Simulation summary

- monoclinic sodium silver fluoride Na$_3$AgF$_6$ (P2$_1$/c, No. 14): r2SCAN μ_0M_s 0.18 T
- tetragonal calcium chromium carbide CaCr$_4$C$_4$ (I4/m, No. 87): r2SCAN μ_0M_s 0.36 T, DOS spin polarization at E$_F$ 13 %
- rhombohedral HfZr$_3$V$_8$ intermetallic (R3m, No. 160): r2SCAN μ_0M_s 0.19 T, DOS spin polarization at E$_F$ -23 %
- monoclinic copper indium fluoride Cu$_2$InF$_6$ (C2/m, No. 12): r2SCAN μ_0M_s 0.10 T, DOS spin polarization at E$_F$ -100 %
- RbPbMn2I8 (P-3): r²SCAN+U+rVV10 μ_0M_s 0.21 T, DOS spin polarization at E$_F$ 100 %
- ScFe6In6 (Immm): r2SCAN μ_0M_s 0.77 T, DOS spin polarization at E$_F$ -37 %
- Co4Rh5 (I4/mmm): r2SCAN μ_0M_s 1.25 T, DOS spin polarization at E$_F$ -49 %
- Ac2RuO6 (P21/c): r2SCAN μ_0M_s 0.17 T
- YNb4S8 (P63/mmc): r2SCAN μ_0M_s 0.021 T, DOS spin polarization at E$_F$ -22 %
- monoclinic Ba$_6$P$_2$NS (P2$_1$/c, No. 14): r²SCAN+rVV10 μ_0M_s 0.035 T, DOS spin polarization at E$_F$ 89 %
- tetragonal Sc$_3$Ru$_2$ intermetallic (P4/mmm, No. 123): r2SCAN μ_0M_s 0.081 T, DOS spin polarization at E$_F$ 17 %
- rhombohedral VCo$_2$Ni intermetallic (R-3m, No. 166): r2SCAN μ_0M_s 0.30 T, DOS spin polarization at E$_F$ -37 %
- triclinic C$_{12}$H$_{22}$CoO$_6$ (P-1, No. 2): r²SCAN+rVV10 μ_0M_s 0.10 T
- tetragonal barium zinc nitride Ba$_4$ZnN (I4$_1$/a, No. 88): r2SCAN μ_0M_s 0.046 T, DOS spin polarization at E$_F$ 22 %
- triclinic cesium potassium europium fluoride Cs$_2$KEuF$_6$ (P-1, No. 2): r2SCAN μ_0M_s 0.32 T
- cubic radium ytterbium tantalum oxide Ra$_2$YbTaO$_6$ (Fm-3m, No. 225): r2SCAN μ_0M_s 0.076 T
- tetragonal Co$_4$Al intermetallic (I4/m, No. 87): r2SCAN μ_0M_s 1.34 T, DOS spin polarization at E$_F$ -51 %
- hexagonal titanium arsenide Ti$_5$As$_3$ (P6$_3$/mcm, No. 193): r2SCAN μ_0M_s 0.13 T, DOS spin polarization at E$_F$ 29 %
- rhombohedral Y$_3$CoNi$_8$ intermetallic (R-3m, No. 166): r2SCAN μ_0M_s 0.19 T, DOS spin polarization at E$_F$ -46 %
- cubic scandium indium carbide Sc$_6$In$_2$C (Fm-3m, No. 225): r2SCAN μ_0M_s 0.084 T, DOS spin polarization at E$_F$ 29 %
- monoclinic ScTa$_2$(P$_2$O$_7$)$_3$ (P2$_1$/c, No. 14): r2SCAN μ_0M_s 0.028 T, DOS spin polarization at E$_F$ 100 %
- PbBi6O12 (R-3): r2SCAN μ_0M_s 0.077 T, DOS spin polarization at E$_F$ -66 %
- CsInNpBr6 (P312): r²SCAN+U μ_0M_s 0.085 T
- orthorhombic uranium vanadium selenide UVSe$_3$ (Pnma, No. 62): r2SCAN μ_0M_s 0.52 T